Relaxed structures from a DFT study of the solute Mn on the (110) surface of W (Im-3m); unreconstructed, with the step along [1-11], on the vicinal (5 4 -1) surface with terraces 11.6 Å wide, one Mn per 8.2 Å of step

They can include metastable forms, forms that only their symmetry keeps from distorting, and reference structures, such as a clean host or a free molecule. Many lattices were held, and may come from another functional.

A slab (1 Mn and 68 W atoms, net moment 2 μB), relaxed in PBEsol with the first 33 atoms held:
69
Lattice="8.2008 0 0 0 11.8105 0 0 0 24.7" pbc="T T F"
W 0.911 7.592 5.492
W 3.645 7.592 5.492
W 6.378 7.592 5.492
W 1.822 10.123 5.979
W 4.556 10.123 5.979
W 7.29 10.123 5.979
W 0 0.844 6.466
W 2.734 0.844 6.466
W 5.467 0.844 6.466
W 0.911 3.374 6.954
W 3.645 3.374 6.954
W 6.378 3.374 6.954
W 1.822 5.905 7.441
W 4.556 5.905 7.441
W 7.29 5.905 7.441
W 0 8.436 7.928
W 2.734 8.436 7.928
W 5.467 8.436 7.928
W 0.911 10.967 8.415
W 3.645 10.967 8.415
W 6.378 10.967 8.415
W 1.822 1.687 8.902
W 4.556 1.687 8.902
W 7.29 1.687 8.902
W 0 4.218 9.389
W 2.734 4.218 9.389
W 5.467 4.218 9.389
W 0.911 6.749 9.876
W 3.645 6.749 9.876
W 6.378 6.749 9.876
W 1.822 9.28 10.363
W 4.556 9.28 10.363
W 7.29 9.28 10.363
W 0.001 0 10.842
W 2.736 0 10.841
W 5.467 11.809 10.841
W 0.904 2.541 11.316
W 3.636 2.538 11.318
W 6.368 2.54 11.315
W 1.789 5.087 11.845
W 4.523 5.084 11.845
W 7.257 5.085 11.847
W 2.698 7.599 12.331
W 5.432 7.602 12.329
W 8.163 7.601 12.333
W 0.906 10.124 12.787
W 3.636 10.125 12.798
W 6.382 10.127 12.8
W 1.816 0.832 13.272
W 4.558 0.831 13.271
W 7.29 0.842 13.262
W 2.719 3.37 13.754
W 5.456 3.373 13.756
W 8.191 3.371 13.756
W 0.889 5.931 14.311
W 3.623 5.929 14.309
W 6.363 5.929 14.31
W 1.822 8.473 14.662
W 4.568 8.461 14.671
W 7.296 8.466 14.665
Mn 8.189 11.006 15.059
W 2.726 10.992 15.154
W 5.462 10.978 15.152
W 0.945 1.636 15.615
W 3.667 1.643 15.615
W 6.417 1.644 15.596
W 1.869 4.109 16.025
W 4.608 4.11 16.024
W 7.347 4.112 16.026

A slab (1 Mn and 68 W atoms, net moment 1.2 μB), relaxed in PBEsol with the first 33 atoms held:
69
Lattice="8.2008 0 0 0 11.8105 0 0 0 24.7" pbc="T T F"
W 0.911 7.592 5.492
W 3.645 7.592 5.492
W 6.378 7.592 5.492
W 1.822 10.123 5.979
W 4.556 10.123 5.979
W 7.29 10.123 5.979
W 0 0.844 6.466
W 2.734 0.844 6.466
W 5.467 0.844 6.466
W 0.911 3.374 6.954
W 3.645 3.374 6.954
W 6.378 3.374 6.954
W 1.822 5.905 7.441
W 4.556 5.905 7.441
W 7.29 5.905 7.441
W 0 8.436 7.928
W 2.734 8.436 7.928
W 5.467 8.436 7.928
W 0.911 10.967 8.415
W 3.645 10.967 8.415
W 6.378 10.967 8.415
W 1.822 1.687 8.902
W 4.556 1.687 8.902
W 7.29 1.687 8.902
W 0 4.218 9.389
W 2.734 4.218 9.389
W 5.467 4.218 9.389
W 0.911 6.749 9.876
W 3.645 6.749 9.876
W 6.378 6.749 9.876
W 1.822 9.28 10.363
W 4.556 9.28 10.363
W 7.29 9.28 10.363
W 0.002 11.809 10.847
W 2.734 11.808 10.846
W 5.468 11.807 10.845
W 0.903 2.54 11.318
W 3.636 2.535 11.314
W 6.37 2.537 11.316
W 1.78 5.085 11.839
W 4.519 5.083 11.84
W 7.265 5.084 11.842
W 2.691 7.587 12.327
W 5.437 7.595 12.329
W 8.17 7.59 12.334
W 0.905 10.112 12.802
W 3.635 10.114 12.803
W 6.375 10.114 12.801
W 1.824 0.836 13.279
W 4.558 0.835 13.275
W 7.294 0.837 13.275
W 2.718 3.382 13.733
W 5.458 3.38 13.748
W 8.19 3.392 13.751
Mn 0.916 5.909 14.215
W 3.617 5.927 14.289
W 6.386 5.924 14.287
W 1.824 8.408 14.657
W 4.563 8.438 14.668
W 7.305 8.439 14.671
W 2.717 10.97 15.164
W 5.452 10.987 15.163
W 8.193 10.981 15.159
W 0.955 1.689 15.62
W 3.67 1.675 15.611
W 6.414 1.678 15.611
W 1.859 4.199 15.944
W 4.609 4.143 16.01
W 7.337 4.158 16.007

A slab (1 Mn and 68 W atoms, net moment 1.7 μB), relaxed in PBEsol with the first 33 atoms held:
69
Lattice="8.2008 0 0 0 11.8105 0 0 0 24.7" pbc="T T F"
W 0.911 7.592 5.492
W 3.645 7.592 5.492
W 6.378 7.592 5.492
W 1.822 10.123 5.979
W 4.556 10.123 5.979
W 7.29 10.123 5.979
W 0 0.844 6.466
W 2.734 0.844 6.466
W 5.467 0.844 6.466
W 0.911 3.374 6.954
W 3.645 3.374 6.954
W 6.378 3.374 6.954
W 1.822 5.905 7.441
W 4.556 5.905 7.441
W 7.29 5.905 7.441
W 0 8.436 7.928
W 2.734 8.436 7.928
W 5.467 8.436 7.928
W 0.911 10.967 8.415
W 3.645 10.967 8.415
W 6.378 10.967 8.415
W 1.822 1.687 8.902
W 4.556 1.687 8.902
W 7.29 1.687 8.902
W 0 4.218 9.389
W 2.734 4.218 9.389
W 5.467 4.218 9.389
W 0.911 6.749 9.876
W 3.645 6.749 9.876
W 6.378 6.749 9.876
W 1.822 9.28 10.363
W 4.556 9.28 10.363
W 7.29 9.28 10.363
W 2.734 -0.001 10.844
W 5.468 0.001 10.843
W 0.001 11.809 10.842
W 0.899 2.539 11.315
W 3.634 2.541 11.32
W 6.369 2.54 11.318
W 1.788 5.084 11.848
W 4.526 5.086 11.84
W 7.257 5.084 11.844
W 2.7 7.597 12.33
W 5.434 7.598 12.33
W 8.169 7.598 12.329
W 0.904 10.122 12.797
W 3.638 10.123 12.797
W 6.371 10.123 12.799
W 1.82 0.841 13.274
W 4.558 0.837 13.271
W 7.291 0.84 13.272
W 2.724 3.372 13.743
W 5.454 3.379 13.757
W 8.195 3.377 13.755
W 0.89 5.929 14.315
W 3.616 5.909 14.3
W 6.36 5.923 14.311
W 4.564 8.449 14.67
W 1.826 8.452 14.674
W 7.3 8.451 14.678
W 2.723 10.984 15.156
W 5.461 10.982 15.161
W 8.197 10.988 15.167
W 0.937 1.664 15.617
W 3.665 1.678 15.602
W 6.411 1.669 15.612
Mn 1.867 4.095 15.909
W 4.596 4.128 16.015
W 7.339 4.114 16.011

A slab (1 Mn and 69 W atoms, net moment 3.4 μB), relaxed in PBEsol with the first 33 atoms held:
70
Lattice="8.2008 0 0 0 11.8105 0 0 0 24.7" pbc="T T F"
W 0.911 7.592 5.492
W 3.645 7.592 5.492
W 6.378 7.592 5.492
W 1.822 10.123 5.979
W 4.556 10.123 5.979
W 7.29 10.123 5.979
W 0 0.844 6.466
W 2.734 0.844 6.466
W 5.467 0.844 6.466
W 0.911 3.374 6.954
W 3.645 3.374 6.954
W 6.378 3.374 6.954
W 1.822 5.905 7.441
W 4.556 5.905 7.441
W 7.29 5.905 7.441
W 0 8.436 7.928
W 2.734 8.436 7.928
W 5.467 8.436 7.928
W 0.911 10.967 8.415
W 3.645 10.967 8.415
W 6.378 10.967 8.415
W 1.822 1.687 8.902
W 4.556 1.687 8.902
W 7.29 1.687 8.902
W 0 4.218 9.389
W 2.734 4.218 9.389
W 5.467 4.218 9.389
W 0.911 6.749 9.876
W 3.645 6.749 9.876
W 6.378 6.749 9.876
W 1.822 9.28 10.363
W 4.556 9.28 10.363
W 7.29 9.28 10.363
W 2.736 -0.001 10.846
W 5.467 -0.001 10.847
W 0 11.809 10.846
W 0.902 2.539 11.32
W 3.635 2.537 11.319
W 6.371 2.537 11.322
W 1.791 5.082 11.837
W 4.535 5.074 11.82
W 7.265 5.085 11.843
W 2.698 7.602 12.324
W 5.436 7.604 12.323
W 8.169 7.607 12.33
W 0.901 10.132 12.794
W 3.634 10.123 12.806
W 6.365 10.119 12.802
W 1.825 0.841 13.279
W 4.557 0.838 13.279
W 7.29 0.84 13.278
W 2.72 3.377 13.755
W 5.46 3.372 13.754
W 8.188 3.376 13.763
W 3.663 5.911 14.243
W 0.895 5.937 14.332
W 6.376 5.928 14.294
W 4.543 8.442 14.711
W 1.814 8.465 14.71
W 7.282 8.45 14.679
W 2.734 10.982 15.177
W 5.451 10.975 15.166
W 8.198 10.983 15.158
W 0.94 1.658 15.627
W 3.677 1.679 15.629
W 6.401 1.675 15.622
W 7.324 4.131 16.035
W 4.587 4.183 16.034
W 1.865 4.139 16.059
Mn 2.675 6.634 16.423

A slab (1 Mn and 69 W atoms, net moment 2.9 μB), relaxed in PBEsol with the first 33 atoms held:
70
Lattice="8.2008 0 0 0 11.8105 0 0 0 24.7" pbc="T T F"
W 0.911 7.592 5.492
W 3.645 7.592 5.492
W 6.378 7.592 5.492
W 1.822 10.123 5.979
W 4.556 10.123 5.979
W 7.29 10.123 5.979
W 0 0.844 6.466
W 2.734 0.844 6.466
W 5.467 0.844 6.466
W 0.911 3.374 6.954
W 3.645 3.374 6.954
W 6.378 3.374 6.954
W 1.822 5.905 7.441
W 4.556 5.905 7.441
W 7.29 5.905 7.441
W 0 8.436 7.928
W 2.734 8.436 7.928
W 5.467 8.436 7.928
W 0.911 10.967 8.415
W 3.645 10.967 8.415
W 6.378 10.967 8.415
W 1.822 1.687 8.902
W 4.556 1.687 8.902
W 7.29 1.687 8.902
W 0 4.218 9.389
W 2.734 4.218 9.389
W 5.467 4.218 9.389
W 0.911 6.749 9.876
W 3.645 6.749 9.876
W 6.378 6.749 9.876
W 1.822 9.28 10.363
W 4.556 9.28 10.363
W 7.29 9.28 10.363
W 0.001 0 10.841
W 2.736 11.808 10.845
W 5.466 11.807 10.843
W 0.904 2.539 11.316
W 3.636 2.536 11.316
W 6.368 2.537 11.316
W 1.793 5.08 11.84
W 4.529 5.08 11.844
W 7.259 5.084 11.844
W 2.712 7.589 12.305
W 5.443 7.602 12.33
W 8.171 7.598 12.33
W 0.904 10.124 12.786
W 3.639 10.117 12.798
W 6.369 10.124 12.8
W 1.818 0.842 13.277
W 4.546 0.831 13.276
W 7.279 0.855 13.257
W 2.717 3.372 13.756
W 5.448 3.373 13.757
W 8.185 3.378 13.755
W 0.891 5.921 14.301
W 3.626 5.929 14.294
W 6.365 5.932 14.312
W 1.842 8.43 14.683
W 4.577 8.456 14.679
W 7.316 8.456 14.72
W 2.694 10.957 15.214
W 5.431 10.976 15.173
W 8.165 11.001 15.186
W 3.673 1.647 15.629
W 0.959 1.664 15.632
W 6.41 1.654 15.608
W 1.882 4.124 16.028
W 4.612 4.122 16.025
W 7.34 4.116 16.028
Mn 0.918 9.392 16.795
